DFT results

Formula; Case; Theory; Remark; ²⁷Al isotropic hyperfine coupling constant [MHz]; Axial part b of the aluminum-27 hyperfine interaction (A∥ = A_iso + 2b) [MHz]
wurtzite aluminium nitride; defect pair of substitutional yttrium on the aluminum site and substitutional magnesium on the aluminum site, charge +1, spin 1, about C1 symmetry, nucleus: Al with 4 N at 1.86 to 1.90 Å, 3.66 Å from the atom with the most spin; DD-PBE0 on HSE06 geometries; the isotropic part lacks core polarization; -13.4; 0.42
corundum (aluminum(III) oxide); defect pair of substitutional hafnium on the aluminum site and substitutional fluorine on the oxygen site, charge +1, spin 1/2, about C1 symmetry, nucleus: Al with 5 O at 1.77 to 2.03 Å, 2.8 Å from the atom with the most spin; HSE; the isotropic part lacks core polarization; 151; 13.8